DFT (r2SCAN) predicts that Hf2ZrIrAu2Al3 (Amm2) has a wavelength at the reflectance minimum of 470 nm and a reflectivity at the dip wavelength of 44 %. DFT (r2SCAN) predicts that YPd7P2 (I4/mmm) has a principal EFG component V_zz at the Y site of -0.63 ×10²¹ V/m², an Y-site field-gradient asymmetry parameter of 0.00, a principal EFG component V_zz at the P site of 1.33 ×10²¹ V/m² and a P-site field-gradient asymmetry parameter of 0.00. r²SCAN+rVV10 shifted to the HSE06 gap gives C7H15NO5 (P21) a direct absorption onset at α = 1 μm⁻¹ of 6.98 eV, a calculated absorption edge offset above E_g of 0.27 eV, a direct absorption onset at α = 10 μm⁻¹ of 7.81 eV, a direct optical absorption coefficient α at λ = 589 nm of 0.00 per μm and an ideal solar conversion efficiency of a 0.5 micron thick PV cell without phonon-assisted absorption of 0.0 %. DFT (r2SCAN) gives AuBaCaSi3 (Fmmm) a Ba 5p PDOS per atom integrated over occupied states of 6.0, an occupied Ba 5p band centre relative to E_F of -13.60 eV, an Au 5d PDOS per atom integrated over occupied states of 9.7, an occupied Au 5d band centre relative to E_F of -5.39 eV, a Si 3p PDOS per atom integrated over occupied states of 3.4 and an occupied Si 3p band centre relative to E_F of -3.21 eV. hybrid DFT (HSE06) gives BaCuLaSe3 (Cmcm) a calculated lowest direct bandgap of 2.22 eV and a calculated E_g^SOC of 1.91 eV. DFT (r2SCAN) predicts that HfRh2Y (P4/mmm) has a volume-specific absorption cross-section σ_abs/V of a small sphere in H₂O (400–700 nm) of 20 μm²/μm³ and a volume-specific absorption cross-section σ_abs/V of a small sphere in H₂O (700–1350 nm) of 7.1 μm²/μm³. DFT (r2SCAN) predicts that CuNbS3 (Pnma) has an electron density-of-states effective mass of 3.1 mₑ, an effective DOS N_c (T = 300 K) of 1.4e+20 cm^-3, an energy separation between the two lowest conduction bands of 0.00 eV, a hole effective mass m_p* of 1.1 mₑ, a m_dh* of 2.6 mₑ and a VB effective density of states at 300 K of 1e+20 cm^-3. DFT (r2SCAN) predicts that Pd8YZn2 (C2/m) has a mean imaginary part of the interband dielectric function from 800 to 2500 nm of 42. hybrid DFT (HSE06) predicts that La3NSeTe (P21/m) has a calculated E_g^SOC of 0.00 eV. DFT (r2SCAN) gives CrGeIr2 (I4/mmm) a 450 nm reflectance of 61 %, a 550 nm reflectance of 57 %, a 633 nm reflectance of 58 % and a 650 nm reflectance of 57 %. DFT (r2SCAN) predicts that LaCuP (P-6m2) has an ε_2 at 3 eV excluding the intraband (Drude) term of 10 and an ε_2 at 5 eV excluding the intraband (Drude) term of 7.0. DFT (r2SCAN) predicts that Y4PtAg3 (P4/mmm) has an avg. Bader vol. (Y) of 16.4 Å^3, an avg. Bader vol. (Pt) of 30.1 Å^3 and an avg. Bader vol. (Ag) of 29.7 Å^3.